We ran PET-OMat-S (machine-learned potential) on Fe₃Al₂Sn (P-3m1) and found that its bulk modulus is 155 GPa.
When CdGePBi (I2₁2₁2₁) is calculated with PBEsol+D3(BJ) (remark: doubtful: it includes the strain energy of another functional's geometry), the energy of formation is 0.17 eV per atom.
When Ge₃SeTe₂ (Immm) is calculated with PET-OMAD-S (machine-learned potential), the energy of formation is -0.13 eV per atom.
When AuSn (Pm-3m) is calculated with WC, the energy of formation is -0.08 eV per atom. Measurements on AuSn (hexagonal, P63/mmc) find a formation enthalpy of -30.5 kJ/mol (298 K).
When Hg3Zn2CdS3Se3 (Cm) is calculated with MACE-MPA-0 (machine-learned potential) (remark: without LO-TO splitting), the top optical phonon is 265 cm⁻¹.
When ordered Hf₀.₁₂₅Zr₀.₈₇₅ (Immm) is calculated with MACE-MPA-0 (machine-learned potential), the bulk modulus is 103 GPa.
We ran SOGGA on ZrSn₄S₇Se₃ (P3m1) (remark: doubtful: it includes the strain energy of another functional's geometry) and found that its energy of formation is -0.62 eV per atom.
When AsTe (Fm-3m) is calculated with PBEsol, the volume is 25.0 Å³ per atom.
We ran SOGGA on Sn₃SeTe₂ (P3m1) (P3m1 order with 33% unlike pairs) and found that its volume is 28.8 Å³ per atom.
We ran HSE06 on Ga₂B₃NSb₄ (R3m) (remark: doubtful: it includes the strain energy of another functional's geometry) and found that its energy of formation is 0.58 eV per atom.
When iron carbodiimide (FeCN₂) (P6₃/mmc) is calculated with PBEsol+DMFT (remark: not the ground state), the largest lasting moment of a d shell in the paramagnet is 3.752 μB and the largest instantaneous moment of a d shell is 3.789 μB.
We ran PBEsol on Be₃Hg₂Zn₃S₈ (P3m1) and found that its energy of formation is -0.67 eV per atom.
When V₂MoO₈ (Cmm2) is calculated with mBJ, the mean electron mass is 1.32 electron masses.
When Gd2C (R-3m) is calculated with r2SCAN, the density of states within about 0.2 eV of the Fermi level is 0.419 states/eV per atom, the mean Fermi velocity is 3.428 10⁵ m/s, the spin polarisation near the Fermi level is 5.46 %, the shear modulus (Hill average) is 27.00 GPa, the Young's modulus (Hill average) is 68.60 GPa and the elastic constant C11 is 133.9 GPa.
When MnNi₂Al₄ (R-3m) is calculated with LDA+SOC, the density of states within about 0.2 eV of the Fermi level is 0.704 states/eV per atom, the largest spin moment on one atom is 1.528 μB and the largest orbital moment on one atom, in size is 0.046 μB.
We ran r2SCAN on ordered Al₀.₅In₀.₅P₀.₅Sb₀.₅ (Pm) (on the lattice of AlGaPSb) and found that its mean distance to the nearest neighbour is 2.422 Å and its mean distance from the In site to its 4 nearest neighbours is 2.601 Å.
When Sr2CaNAs (Imma) is calculated with HSE06, the calculated band gap is 1.10 eV.
We ran SCAN on ordered ZrVSi₀.₅Ge₀.₅ (I4mm) (remark: doubtful: it includes the strain energy of another functional's geometry) and found that its energy of formation is -0.78 eV per atom.
We ran MACE-MPA-0 (machine-learned potential) on HfCu₂Zn (P4/mmm) (on the lattice of TiCu2Zn) (remark: doubtful: it relaxed to a cell whose proportions differ from the given one's by over 8%) and found that its lowest optical phonon at the zone centre (negative if imaginary) is 100.7 cm⁻¹.
When CsBaTeF (P4/nmm) is calculated with HSE06, the energy of formation is -2.25 eV per atom.
When VB₂F₈ (C2/m) is calculated with rev-vdW-DF2, the energy of formation is -2.75 eV per atom.
When ordered Pt₃In₀.₅Al₀.₅ (P4/mmm) is calculated with r²SCAN+SOC, the density of states within about 0.2 eV of the Fermi level is 0.667 states/eV per atom.
We ran r²SCAN+D4+SOC on laitakarite (Bi4Se3) (R-3m) (+2.4% uniaxial strain along [0001]) and found that its energy relative to the unstrained cell is 1.456 meV/atom and its uniaxial stress, positive in tension is 0.613 GPa.
When Ba₂VInAl₂S₈ (P-42m) (on the lattice of Sr2VInAl2S8) is calculated with B1WC, the calculated band gap is 2.18 eV.
When AlBN₂ (P-6m2) is calculated with LDA, the volume is 11.9 Å³ per atom.
We ran PBEsol on Hf4Pt2In5 (P2/m) (-1.5% biaxial strain in the (001) plane) and found that its density of states within about 0.4 eV of the Fermi level is 0.532 states/eV per atom, its energy relative to the unstrained cell is 3.854 meV/atom and its mean in-plane stress, positive in tension is -1.933 GPa.
We ran r2SCAN on CdB₂GeO₆ (R-3) and found that its calculated smallest direct gap is 4.539 eV.
We ran GAM on Pd₂CuSn₄ (R-3m) (+3% biaxial strain in the (11-20) plane, other dimensions held) and found that its density of states within about 0.2 eV of the Fermi level is 0.427 states/eV per atom, its energy relative to the unstrained cell is 14.06 meV/atom and its mean in-plane stress, positive in tension is 3.224 GPa.
When NbWPtCu (Pmm2) (at 4 GPa) is calculated with r2SCAN, the density of states within about 0.2 eV of the Fermi level is 0.636 states/eV per atom and the mean Fermi velocity is 4.164 10⁵ m/s.
When 8H-silicon carbide (P6₃mc) (+5.4% shear strain between [11-20] and [1-100]) is calculated with CAM-B3LYP, the calculated band gap is 5.41 eV. Experimentally, unstrained SiC (8H, P63mc) has a band gap of 2.86 eV (indirect, exciton gap).
When Y₃InN₂ (P6₃/mmc) (at 12 GPa) is calculated with r2SCAN, the lattice constant a is 3.399 Å, the lattice constant c is 20.73 Å, the density is 6.557 g/cm³, the mean distance to the nearest neighbour is 2.489 Å, the shortest distance from N to its first shell of neighbours is 2.333 Å and the longest distance from N to its first shell of neighbours is 2.425 Å.
We ran r²SCAN+D3(BJ) on HfTiMo2O10 (P-1) (remark: doubtful) and found that its hole mass (harmonic mean over directions) is 0.654 m_e.